formula & space group & case & theory & remark & result \\
\hline
beta-gallium(III) oxide & No. 12 & C substituting for O, threefold (two tetrahedral Ga neighbors) O site, charge +4, C relaxed off the site, like an interstitial beside a vacancy, no free-carrier scattering, 1e20 defects/cm³, 300 K, relaxation-time approximation & PBEsol (partly with r2SCAN force constants) + T-matrix and Boltzmann transport & the same calculation in r2SCAN missed its lab check on dopants that give free carriers; the defect's scattering is probably a little low; rough, as an atom is too loosely held to be harmonic & phonon frequency at 50% thermal conductivity accumulation 2.0 THz; phonon mean free path ℓ at which the normalised accumulated κ is 50% 24 nm \\
8-layer stack of BN in Ab Bc Ca Ab Bc Ca Ab Bc stacking & - & stacking listed bottom to top, anions in uppercase & LDA & not checked against measurements & interlayer distance between the facing atomic planes of layers 7 and 8 from the bottom 3.228 Å \\
RuCp2 adsorbed on Si(100)-(2×1), with one OH and one H on each dimer, and every OH on the same side of the row & - & non-dissociative adsorption, θ = 0.85 nm⁻² & RPA+rSE@PBEsol//r2SCAN+rVV10 & not checked against measurements & ΔE$_{ads}$ (negative means binding) -0.83 eV \\
a-In–Ga–Zn–O with cation ratio In:Ga:Zn = 4:2:3 & - & O atom (bonded to 2 In, 1 Ga and 1 Zn; 2.60 Å from the defect) at interstitial H (charge -1; as H on metal; nearest metals In at 1.8 Å, Zn at 1.8 Å, Ga at 2.8 Å, In at 2.9 Å and Zn at 3.0 Å) & r2SCAN & such values missed their lab check; a learned potential made the glass; usually not the lowest form at this charge & nuclear quadrupole coupling constant C_Q of ¹⁷O 2.58 MHz; EFG tensor asymmetry 0.75 \\
pair of neutral Te and Cs atoms in vacuum & - & energies in the center-of-mass system, collision at zero impact parameter, lowest state found & scalar-relativistic MP2 & not checked against measurements & r$_{min}$(E = 1 eV) 2.378 Å; r$_{min}$(E = 3 eV) 2.238 Å; r$_{min}$(E = 10 eV) 1.980 Å; r$_{min}$(E = 30 eV) 1.675 Å; r$_{min}$(E = 100 eV) 1.330 Å; r$_{min}$(E = 300 eV) 1.031 Å \\
hexagonal SnNb$_3$S$_6$ & No. 182 & after r2SCAN structural relaxation & HSE06 & - & G/A (ballistic) across (0001) 0.0470 ×10¹⁵ S/m²; G/A (ballistic) across (10$\bar{1}$0) 0.251 ×10¹⁵ S/m²; G/A (ballistic) across (11$\bar{2}$0) 0.252 ×10¹⁵ S/m²; G/A (ballistic) across (10$\bar{1}$1) 0.238 ×10¹⁵ S/m² \\
a-HfO$_2$/a-SiO$_2$ stack & - & O atom (bonded to 3 Hf at 2.05 to 2.29 Å; 2.8 Å from the defect's centre; 1.7 Å into the amorphous HfO2 from the interface) at Ti on Hf's site (charge -3; spin moment 1 μB; at the interface) in a stack & HSE06 & one small model of the interface; includes a wider rearrangement of the stack; atoms move off their sites & IAO partial charge on O in the ground state -0.84 e \\
orthorhombic HfAs$_2$ (hafnium diarsenide) & No. 62 & geometry optimized at the r²SCAN level, axis convention b < a < c & r2SCAN with spin–orbit coupling + Boltzmann transport with a constant mean free path & not checked against measurements & transverse orbital magnetoresistance Δρ/ρ at Bλ = 100 T nm (averaged over three axes) 3.4 %; transverse orbital magnetoresistance Δρ/ρ at Bλ = 1000 T nm (averaged over three axes) 110 %; orbital contribution to the longitudinal magnetoresistance at Bλ = 100 T nm, averaged over x, y and z 1.2 %; orbital contribution to the longitudinal magnetoresistance at Bλ = 1000 T nm, averaged over x, y and z 15 % \\
gas-phase reaction Hf(CH3)2Cp2 + cyclo[OSiH2OSiH2] → Hf(OSiH2OSiH2CH3)(CH3)Cp2 & - & second reactant: a molecular model of a siloxane ring of two Si; surface modeled: silica & PW6B95-D3(BJ)//ωB97X-D3(BJ) & not checked against measurements & enthalpy of the singlet transition state relative to the separated reactants at 298 K -8.5 kJ/mol \\
NiAl & Pm-3m & under a constant hydrostatic pressure of 4 GPa, in tension along [111], other stresses relaxed, stress and strain counted from the hydrostatic state & RPBE & past the first instability in r2SCAN & true tensile stress σ at ε = 15% 21.2 GPa; true tensile stress σ at ε = 17.5% 21.9 GPa; true tensile stress σ at ε = 20% 22.4 GPa; true tensile stress σ at ε = 22.5% 22.6 GPa; true tensile stress σ at ε = 25% 22.7 GPa; true tensile stress σ at ε = 27.5% 22.5 GPa \\
atomic N adsorbed on Ni-terminated δ-Ni2Si(100) (axes b < a < c) & - & - & rev-vdW-DF2 & - & sum of net atomic Bader charges over the adsorbate -1.41 e; work function shift on adsorption at 1 adsorbate per 1.05 nm² 0.10 eV; wavenumber of the stiffest harmonic adsorbate mode 558 cm⁻¹ \\
interstitial H in amorphous InGaZnO4 of low density (5.24 g/cm³) & - & mean over samples & HSE06 (relaxed in HSE06) + transition-state theory with r2SCAN prefactors & a learned potential made the glass; the activation energy is too high, to judge by measurements & log10 of the defect diffusion coefficient in cm²/s for charge state +1 at 100 °C -18.5; log10 of the defect diffusion coefficient in cm²/s for charge state +1 at 200 °C -15.0; log10 of the defect diffusion coefficient in cm²/s for charge state +1 at 300 °C -12.7; log10 of the defect diffusion coefficient in cm²/s for charge state +1 at 400 °C -11.1 \\
reaction Ni(acac)2* → Ni(acac)* + acac* on Si-terminated NiSi2(111) & - & acac: acetylacetonate & r2SCAN+rVV10//rev-vdW-DF2 & the same calculation in rev-vdW-DF2 missed its lab check; no saddle, and the path may rise further & E$_a$ along the proposed path (from the adsorbed reactant) 0.25 eV; apparent activation energy along the proposed path, relative to the reactant in the gas phase -2.15 eV \\
the gas-phase reaction HCl + cyclo[OSiH2OSiH2OSiH2] → HOSiH2OSiH2OSiH2Cl & - & second reactant: a molecular model of a siloxane ring of three Si; surface modeled: silica & ωB97X-D3(BJ) & - & Δ‡S at 298 K and 1 bar (singlet PES, referenced to separated reactants) -133.8 J/(mol K); ZPE correction to the singlet barrier height measured from the isolated reactants 8.9 kJ/mol \\
transition state for the gas-phase addition reaction CrO$_2$Cl$_2$ + H$_2$O → CrO(OH)$_2$Cl$_2$ & - & on the singlet potential energy surface & ωB97X-D3(BJ) & - & breaking hydrogen–oxygen bond distance 1.30 Å; Mayer bond order of the scissile hydrogen–oxygen bond 0.34; interatomic distance R(Cr-O) of the incipient bond 1.98 Å; BO_Mayer(Cr–O) of the forming bond 0.81; interatomic distance R(H-O) of the incipient bond 1.14 Å; BO_Mayer(H–O) of the forming bond 0.56 \\
the third transition state in the aqueous cleavage of the Si-N bond of Si(NH2)F2-NH2 (a cluster model of silicon nitride) by F⁻ & - & 3 further explicit waters, etchant at 1 mol/L, associative path; at this point: 2 H transfers & ωB97M-V/SMD//B3LYP-D4 & - & Si-N Wiberg bond order (bond to the leaving group) 0.63; IAO atomic charge at the Si centre 1.88 e; q$_{IAO}$(leaving N) -0.95 e \\